Within r²SCAN, orthorhombic CdB<sub>2</sub>O<sub>4</sub> (space group Cccm) (uniaxial strain ∥ [100]: +1.6%, transverse dimensions constant) is found to have an energy difference ΔE with respect to the unstrained lattice of 3.587 meV atom⁻¹ and a uniaxial stress (tension positive) of 7.623 GPa.
Within r²SCAN, rhombohedral In<sub>5</sub>As<sub>2</sub>Sb<sub>3</sub> (space group R3m) ((11-20)-plane biaxial strain: +1.5%) is found to have an energy difference ΔE with respect to the unstrained lattice of 4.045 meV atom⁻¹ and a half-trace of the in-plane stress tensor (compression negative) of 1.355 GPa.
Within PBEsol, Ga5AlP2As4 (space group R3) (+2.4% uniaxial strain along [1-100]) is found to have an energy difference ΔE with respect to the unstrained lattice of 4.478 meV atom⁻¹ and a uniaxial stress (tension positive) of 2.705 GPa.
Within PET-MAD-S 1.6 (machine-learned potential), rhombohedral AlGaSb<sub>2</sub> (space group R3m) (+2.4% biaxial (0001) strain at constant perpendicular cell length) is found to have an energy difference ΔE with respect to the unstrained lattice of 12.29 meV atom⁻¹ and a half-trace of the in-plane stress tensor (compression negative) of 2.670 GPa.